First-principles data

At the r²SCAN level, a neutral interstitial H atom in NaCl-type cerium monoxide (32 atoms/cell) shows a displacement d$_{max}$ of the most displaced host atom of 0.118 Å. According to r²SCAN, a neutral O interstitial in Au8Cu (I4/mmm) (27-atom cell) has a displacement d$_{max}$ of the most displaced host atom of 0.420 Å. According to r²SCAN, a neutral interstitial O atom in CdZn$_{2}$S$_{2}$Se (#8) (36 atoms/cell) has a displacement d$_{max}$ of the most displaced host atom of 0.815 Å. At the r²SCAN level, a neutral native C interstitial in dititanium carbide (#164) (27 atoms/cell) shows a displacement d$_{max}$ of the most displaced host atom of 0.118 Å.